Computed values

## CoHfNiSi₂ (Cccm, #66)
r²SCAN results
first-shell Ni bond distance (max.): 2.246 Å

## Ni2AgCu2Al5 (C2/m), -1.2% biaxial strain in the (010) plane
r²SCAN results
first-shell Ni bond distance (max.): 2.723 Å
strain perpendicular to the (010) plane: 0.709 %

## Al₅NiTiW (P2, #3), uniaxial strain ∥ [010]: -1.5%
r²SCAN results
first-shell Ni bond distance (max.): 2.874 Å
average transverse strain: 0.244 %

## Nb₂Ni₂Zn₃ (C2/m, #12), uniaxial strain ∥ [010]: -1%
r²SCAN results
first-shell Ni bond distance (max.): 2.856 Å
average transverse strain: 0.405 %